First-principles data

| compound | case | theory | remark | result |
|---|---|---|---|---|
| isolated neutral Cu–Ag atom pair | screened-to-unscreened ratio of the internuclear potential, for the lowest state found | scalar-relativistic r²SCAN | not checked against measurements | φ(r = 0.3 Å) 0.131; φ(r = 0.35 Å) 0.103; φ(r = 0.4 Å) 0.0814; φ(r = 0.45 Å) 0.0660; φ(r = 0.5 Å) 0.0531; φ(r = 0.6 Å) 0.0332 |
| isolated neutral Ti–Os atom pair | screened-to-unscreened ratio of the internuclear potential, for the lowest state found | scalar-relativistic r²SCAN | not checked against measurements; r2SCAN's free Ti atom has a configuration that isn't the lowest in CCSD(T); lacks spin-orbit coupling, which matters here | φ(r = 1 Å) 0.00525; φ(r = 1.1 Å) 0.00334; φ(r = 1.2 Å) 0.00202; φ(r = 1.3 Å) 0.00112; φ(r = 1.4 Å) 0.000508; φ(r = 1.5 Å) 0.000109 |
| isolated neutral Si–P atom pair | screened-to-unscreened ratio of the internuclear potential, for the lowest state found | scalar-relativistic r²SCAN | not checked against measurements | φ(r = 1.5 Å) 0.00136; φ(r = 1.6 Å) -0.000157; φ(r = 1.8 Å) -0.00188 |
| isolated neutral B–I atom pair | screened-to-unscreened ratio of the internuclear potential, for the lowest state found | scalar-relativistic r²SCAN | not checked against measurements; the basis may hold a barely bound electron too tightly | φ(r = 0.15 Å) 0.344 |
| isolated neutral Ne–Ba atom pair | screened-to-unscreened ratio of the internuclear potential, for the lowest state found | scalar-relativistic r²SCAN | not checked against measurements | φ(r = 0.6 Å) 0.0463; φ(r = 0.7 Å) 0.0334; φ(r = 0.8 Å) 0.0234; φ(r = 0.9 Å) 0.0163; φ(r = 1 Å) 0.0115; φ(r = 1.1 Å) 0.00829 |
| isolated neutral Fe–Cu atom pair | screened-to-unscreened ratio of the internuclear potential, for the lowest state found | scalar-relativistic r²SCAN | not checked against measurements | φ(r = 2 Å) -0.000253 |
| an isolated pair of neutral Br and Lu atoms | lowest electronic state found, the interaction energy over the bare nuclei's repulsion | scalar-relativistic r²SCAN | not checked against measurements | φ(r = 1.4 Å) 0.00142; φ(r = 1.5 Å) 0.000956; φ(r = 1.6 Å) 0.000613; φ(r = 1.8 Å) 0.000153; φ(r = 2 Å) -0.000110; φ(r = 2.2 Å) -0.000255 |
| an isolated pair of neutral Br and Os atoms | lowest electronic state found, the interaction energy over the bare nuclei's repulsion | scalar-relativistic r²SCAN | not checked against measurements; lacks spin-orbit coupling, which matters here | φ(r = 1.1 Å) 0.00383; φ(r = 1.2 Å) 0.00261; φ(r = 1.3 Å) 0.00176; φ(r = 1.4 Å) 0.00117; φ(r = 1.5 Å) 0.000749; φ(r = 1.6 Å) 0.000436 |